With DFT (r2SCAN), we obtain for a (21-31) slab of Nb7Sr6O21 (#148) an adsorption energy of whole CH4 in r2SCAN of -0.24 eV.
Calculations on a (100) slab of olivine cobalt orthosilicate with DFT (r2SCAN) yield an adsorption energy of whole CH4 in r2SCAN of -0.31 eV.
With DFT (r2SCAN), we obtain for a (001) slab of InAsSe (#62) an adsorption energy of whole CH4 in r2SCAN of -0.06 eV.
With DFT (r2SCAN), we obtain for the (010) surface of Cu2HgSnTe3S (Cm) an adsorption energy of whole CH4 in r2SCAN of -0.08 eV.
With DFT (r2SCAN), we obtain for a (010) slab of Zn2MgTe3 (#9) an adsorption energy of whole CH4 in r2SCAN of -0.16 eV.
With DFT (r2SCAN), we obtain for the (100) surface of A15 Nb3Sn (Pm-3n) an adsorption energy of whole CH4 in r2SCAN of -0.24 eV.
Calculations on the (041) surface of Ca5Al2Sb6 (Pbam) with DFT (r2SCAN) yield an adsorption energy of whole CH4 in r2SCAN of -0.21 eV.
Calculations on the (131) surface of YNiGe2 (Cmcm) with DFT (r2SCAN) yield an adsorption energy of whole CH4 in r2SCAN of -0.21 eV.
Calculations on the (001) surface of Y2Os (Pnma) with DFT (r2SCAN) yield an adsorption energy of whole CH4 in r2SCAN of -0.15 eV.
Calculations on a (01-18) slab of TiHf3C4 (#166) with DFT (r2SCAN) yield an adsorption energy of whole CH4 in r2SCAN of -0.12 eV.
Calculations on a (010) slab of CdCu2GeTe3Se (#8) with DFT (r2SCAN) yield an adsorption energy of whole CH4 in r2SCAN of -0.13 eV.
With DFT (r2SCAN), we obtain for a (211) slab of Y4As3 (#220) an adsorption energy of whole CH4 in r2SCAN of -0.23 eV.
With DFT (r2SCAN), we obtain for a (100) slab of Al2Ca3Ge3 (#62) an adsorption energy of whole CH4 in r2SCAN of -0.18 eV.
Calculations on a (10-1) slab of Ba2GeTe2Se2 (#11) with DFT (r2SCAN) yield an adsorption energy of whole CH4 in r2SCAN of -0.15 eV.
Calculations on the (10-10) surface of Sc5Ge3 (P63/mcm) with DFT (r2SCAN) yield an adsorption energy of whole CH4 in r2SCAN of -0.24 eV.
With DFT (r2SCAN), we obtain for the (101) surface of KGaSb4 (Pnma) an adsorption energy of whole CH4 in r2SCAN of -0.15 eV.
With DFT (r2SCAN), we obtain for a (010) slab of CrCaSi2O6 (#15) an adsorption energy of whole CH4 in r2SCAN of -0.24 eV.
Calculations on the (010) surface of CsGaS2-mC16 (C2/c) with DFT (r2SCAN) yield an adsorption energy of whole CH4 in r2SCAN of -0.08 eV.
Calculations on a (0001) slab of Al4Hf2C5 (#166) with DFT (r2SCAN) yield an adsorption energy of whole CH4 in r2SCAN of -0.06 eV.
With DFT (r2SCAN), we obtain for a (110) slab of Mn7YO12 (#204) an adsorption energy of whole CH4 in r2SCAN of -0.15 eV.
With DFT (r2SCAN), we obtain for the (001) surface of HfZr4N5 (I4/m) an adsorption energy of whole CH4 in r2SCAN of -0.15 eV.
Calculations on a (100) slab of BaLi3Ge2 (#12) with DFT (r2SCAN) yield an adsorption energy of whole CH4 in r2SCAN of -0.13 eV.
With DFT (r2SCAN), we obtain for a (0001) slab of NbLi7O6 (#146) an adsorption energy of whole CH4 in r2SCAN of -0.10 eV.
Calculations on a (111) slab of scandium digermanide (ScGe2) (#63) with DFT (r2SCAN) yield an adsorption energy of whole CH4 in r2SCAN of -0.13 eV.